Calculated properties

crystal	space group	case	method	result
Cu2SeTe	Pmm2	neutral Se vacancy, 32-atom cell, from the pure elements	r²SCAN+D3(BJ)	E<sub>f</sub> 1.0 eV
BN	P-6m2	neutral point defect V<sub>B</sub> (site 2 of 2), periodic cell with 36 atoms	rev-vdW-DF2	mean outward NN displacement Δr around the defect 0.108 Å; maximum atomic displacement in the host lattice 0.108 Å
Al<sub>2</sub>GaIn<sub>3</sub>N<sub>6</sub>	P3m1	neutral point defect V<sub>In</sub> (site 3 of 3), 36-atom supercell, referenced to the pure elements	PET-OMat-S (machine-learned potential)	E<sub>f</sub> 5.7 eV
Pb<sub>4</sub>PtRh	Cmme	(110) surface plane, 7.6-Å-thick slab	DFT (PBE)	mean nearest-neighbour distance 2.835 Å; z<sub>max</sub> − z<sub>min</sub> of the slab's atomic positions 6.941 Å; shortest interatomic distance 2.716 Å